DFT results

- NbN in P-6m2, dissolved Re, rich limits set by the pure elements or spontaneous vacancies, ignoring other compounds: PBEsol on r²SCAN geometries (remark: the same calculation in r2SCAN missed its lab check) activation energy for Nb-vacancy-mediated diffusion at equilibrium under Nb-rich conditions, referenced to the most stable site 6.73 eV, N-rich equilibrium activation enthalpy of diffusion via V_Nb, with its most stable site as the zero of energy 4.07 eV